First-principles data

compound; symmetry; case; theory; ²⁵Mg quadrupolar coupling constant CQ [MHz]; Voronoi spin population of the atom [electrons]
MgO; Fm-3m; Cu on Mg's site, charge +1, spin 1, about Oh symmetry, nucleus: Mg with 6 O at 2.07 to 2.21 Å, 4.24 Å from the atom with the most spin, mean of 6 alike; DD-PBE0 on HSE06 geometries; 4.47; 0.005